First-principles data

compound, system, theory, minimum Ti-Si internuclear distance [Å], minimum Ti-Ni internuclear distance [Å], dilation normal to the GB plane relative to the clean GB [Å]
Ti_Ni substitutional defect at the (111) twin boundary of MnP-type NiSi, 0.88 solute atoms per nm², r²SCAN, 2.51, 2.69, 0.02